Computed values

Q: What does DFT (PBE) give for SiPt (space group Pmma)?
A: The density of states N(E) averaged over approximately EF ± 0.2 eV is 0.366 states/eV per atom.

Task: estimate the SCAN result for PbSn2 (space group Fm-3m).
Answer: density of states N(E) averaged over approximately EF ± 0.2 eV 0.438 states/eV per atom

Task: estimate the DFT (PBE) result for VP2 (space group P6/mmm).
Answer: density of states N(E) averaged over approximately EF ± 0.2 eV 0.886 states/eV per atom and mean Fermi speed 4.743 10⁵ m/s

Q: What does DFT (PBEsol) give for D03 Cu3Al?
A: The density of states N(E) averaged over approximately EF ± 0.2 eV is 0.265 states/eV per atom, the mean Fermi speed is 11.81 10⁵ m/s, the Drude plasma energy ħω_p averaged over directions is 9.145 eV and the direction-averaged ρλ is 7.062 10⁻¹⁶ Ω m².

Q: What does DFT (PBEsol) give for WSi2C3 (space group I-4m2)?
A: The density of states N(E) averaged over approximately EF ± 0.2 eV is 0.542 states/eV per atom, the Voigt–Reuss–Hill shear modulus is 87.42 GPa, the Hill Young's modulus EH is 232.3 GPa, the second-order elastic constant C11 is 377.6 GPa, the second-order elastic constant C12 is 106.4 GPa and the second-order elastic constant C13 is 173.9 GPa.

Q: What does DFT (PBEsol) give for Ru3Cu (space group P-6m2)?
A: The density of states N(E) averaged over approximately EF ± 0.2 eV is 0.725 states/eV per atom, the mean Fermi speed is 5.095 10⁵ m/s, the Voigt–Reuss–Hill shear modulus is 136.2 GPa, the Hill Young's modulus EH is 351.1 GPa, the second-order elastic constant C11 is 519.9 GPa and the second-order elastic constant C12 is 179.1 GPa.

Q: What does WC give for TaVC2 (space group P-6m2)?
A: The density of states N(E) averaged over approximately EF ± 0.2 eV is 0.961 states/eV per atom and the mean Fermi speed is 2.757 10⁵ m/s.

Task: estimate the r2SCAN meta-GGA result for Nb3Ag (space group Pm-3m).
Answer: density of states N(E) averaged over approximately EF ± 0.2 eV 1.276 states/eV per atom, mean Fermi speed 3.807 10⁵ m/s, Drude plasma energy ħω_p averaged over directions 6.189 eV and direction-averaged ρλ 6.095 10⁻¹⁶ Ω m²

Q: What does DFT (PBE) give for BiScInN3 (space group I4mm) (at the lattice parameters of YScInN3)?
A: The density of states N(E) averaged over approximately EF ± 0.2 eV is 0.095 states/eV per atom.

Q: What does DFT-LDA give for rock-salt ScS (space group Fm-3m)?
A: The density of states N(E) averaged over approximately EF ± 0.2 eV is 0.492 states/eV per atom, the mean Fermi speed is 7.652 10⁵ m/s, the Drude plasma energy ħω_p averaged over directions is 6.886 eV and the direction-averaged ρλ is 8.353 10⁻¹⁶ Ω m².

Q: What does DFT (PBEsol) give for Au (space group Fm-3m)?
A: The density of states N(E) averaged over approximately EF ± 0.2 eV is 0.284 states/eV per atom, the mean Fermi speed is 13.37 10⁵ m/s, the Drude plasma energy ħω_p averaged over directions is 8.919 eV and the direction-averaged ρλ is 8.382 10⁻¹⁶ Ω m².
Experimentally, it has a plasma energy of 9 eV.

Q: What does DFT (PBEsol) give for ZnCu (space group Pmma) (on the lattice of AlCu)?
A: The density of states N(E) averaged over approximately EF ± 0.2 eV is 0.297 states/eV per atom, the Drude plasma energy ħω_p averaged over directions is 9.097 eV and the direction-averaged ρλ is 7.372 10⁻¹⁶ Ω m².